Simulation summary

CaZn<sub>2</sub>Ge<sub>2</sub> (space group I4/mmm, tetragonal), DFT-r2SCAN optimised crystal structure | LAK + Boltzmann transport with a constant mean free path (remark: the same calculation in r2SCAN missed its lab check; a component's sign depends on the scattering that is assumed) | ordinary Hall coefficient R<sub>0</sub> at 295 K in a weak field parallel to a (negative for electron-like carriers): 1.53 ×10⁻¹⁰ m³/C | ordinary weak-field Hall coefficient at 295 K with the field along the c axis (negative for electron-like carriers): -0.416 ×10⁻¹⁰ m³/C | directional mean of the ordinary Hall coefficient for ω<sub>cτ</sub> ≪ 1 at 295 K (R<sub>H</sub> < 0 for electrons): 0.883 ×10⁻¹⁰ m³/C
hydroxylated β-Ga2O3(010), with 5.8 terminal OH and 5.8 bridging OH per nm², N atom (in C6H6N; bonded to H and C, and to Ga of the surface) of the adsorbed product of the step OH* + aniline → NHPh* + H2O, coverage 0.73 per nm² | PBEsol ΔSCF on r2SCAN+rVV10 geometries (remark: not checked against measurements; the product may have lower forms) | N 1s XPS chemical shift vs. N bonded to 2 H and C in gas-phase aniline (C6H5NH2): -2.87 eV
Al (space group Fm-3m, cubic), free-standing [110] NW (diameter 1 nm), longitudinal transport at 300 K, 14 atoms per period, from projections onto atom-centered spheres | r2SCAN | ballistic conductance fraction at undercoordinated sites: 71.0 %
amorphous In2O3, O atom (neighbours In at 2.08 Å (which has 5 O), In at 2.15 Å (5 O), In at 2.22 Å (5 O)), defect-free, quenched sample 3, 1 eV broadening, energy scale calibrated to ZnO's measured peak | LAK with a full core hole on r2SCAN geometries (remark: not checked against measurements; a learned potential made the glass) | X-ray absorption cross-section σ at O K-edge peak 1 of 3: 1.04 Mb | σ<sub>peak</sub> (O K-edge, 2nd of 3 peaks): 0.66 Mb | O K-edge XANES intensity at the top of peak 3 of 3 (as a cross section): 0.42 Mb